DFT results

Task: estimate the DFT (r2SCAN) result for Ti2NbTe (P4/mmm).
Answer: K_0 134 GPa

Task: estimate the DFT (r2SCAN) result for Sr5In5Sn intermetallic (P-6m2).
Answer: K_0 34 GPa